Simulation summary

hybrid DFT (HSE06) run on GaAlN2 in Pmc21 finished: HSE06 Fermi surface complexity factor for electrons = 1, effective mass m* of electrons along the axis of smallest mass from the HSE06 hybrid functional = 0.26 m_0, me* (HSE06, heaviest direction) = 0.28 m_0, min[E_CB2(k) − E_CB1(k)] for k near the CBM (HSE06) = 2.14 eV, assured n-type complexity factor calculated with the HSE06 hybrid functional = 1, assured electron density-of-states effective mass (HSE06) = 0.26 m_0
hybrid DFT (HSE06) run on MgO in Fm-3m finished: HSE06 Fermi surface complexity factor for electrons = 1, effective mass m* of electrons along the axis of smallest mass from the HSE06 hybrid functional = 0.36 m_0, me* (HSE06, heaviest direction) = 0.36 m_0, assured n-type complexity factor calculated with the HSE06 hybrid functional = 1, assured electron density-of-states effective mass (HSE06) = 0.36 m_0
hybrid DFT (HSE06) run on CaC2-II in C2/c finished: HSE06 Fermi surface complexity factor for electrons = 1.3, effective mass m* of electrons along the axis of smallest mass from the HSE06 hybrid functional = 0.35 m_0, me* (HSE06, heaviest direction) = 1.52 m_0, assured n-type complexity factor calculated with the HSE06 hybrid functional = 1.3, assured electron density-of-states effective mass (HSE06) = 0.56 m_0, smallest HSE06 direct gap between the first and second conduction bands near the band edge (up to 5 eV) = 3.21 eV
hybrid DFT (HSE06) run on CdCa4O5 in C2/m finished: HSE06 Fermi surface complexity factor for electrons = 1, effective mass m* of electrons along the axis of smallest mass from the HSE06 hybrid functional = 0.43 m_0, me* (HSE06, heaviest direction) = 0.47 m_0, min[E_CB2(k) − E_CB1(k)] for k near the CBM (HSE06) = 2.17 eV, assured n-type complexity factor calculated with the HSE06 hybrid functional = 1, assured electron density-of-states effective mass (HSE06) = 0.43 m_0